First-principles data

According to rev-vdW-DF2, the band of the Ge-H stretch of GeH bonded to Ge and two Si (one mode per cell) at the reacting site after the step SiH2Cl2(g) → SiHCl2* + H* (at two bonded surface atoms (bare Ge and bare Ge)) on Si(110) surface with all other sites capped by H (1.3 nm² cell) (remark: the product may have lower forms) has a mean length of the stretching bonds of 1.553 Å.